Calculated properties

Crystal	Space group	Case	Theory	Shortest He-Cu distance [Å]	Distance of He from the nearest ideal Cu site [Å]
Cu	Fm3̄m	Heᵢ center, most favorable position, He 4-fold coordinated by Cu	DFT (r2SCAN)	1.85	1.55